formula & space group & case & theory & remark & top zone-centre optical mode [1/cm] \\
\hline
TaSbS$_{5}$ & I4mm, #107 & - & MACE-MPA-0 (machine-learned potential) & without LO-TO splitting & 443 \\
1T-TiS$_{2}$ & P-3m1, #164 & ε$_{biax}$ = +1% in the (0001) plane & LDA & without LO-TO splitting & 380 \\
Cd$_{2}$SbI & P4/mmm, #123 & - & PET-MAD-S 1.6 (machine-learned potential) & without LO-TO splitting & 133 \\
WMo$_{3}$S$_{8}$ & Pmm2, #25 & - & PET-OMat-S+D3(BJ) (machine-learned potential) & without LO-TO splitting & 460 \\